We ran HSE06 on In2TeSe (P4mm, no. 99) and found that its formation energy is -0.4 eV per atom.
We ran r²SCAN+rVV10 on half-Heusler HfRhBi and found that its formation energy is -0.7 eV per atom.
When Pb4O2SBr2 (C2/m, no. 12) is calculated with r²SCAN, the formation energy is -1.2 eV per atom.
When Cs2Rb2BeAsP (R3m, no. 160) is calculated with HSE06, the formation energy is -0.4 eV per atom.